Computed values

Within optB88-vdW, the (112̄0) face of hexagonal ordered Hf₀.₅Zr₀.₅N (space group P6̄m2) (7.9 Å film) is found to have a work function φ of 4.0 eV. The point defect As_Al in cubic AlTi₃C (space group Pm3̄m) (25% As) was studied in PBEsol+SOC, where its electronic DOS in a window of about ±0.4 eV centered on the Fermi energy equals 0.704 states/eV per atom.